DFT results

RPA@r2SCAN predicts that SrHg2Si2 (space group I4/mmm) has an enthalpy of formation of 0.0 eV/atom.
vdW-DF3-opt2 predicts that Pb2HgBr4 (space group C2/m) has an enthalpy of formation of -0.9 eV/atom.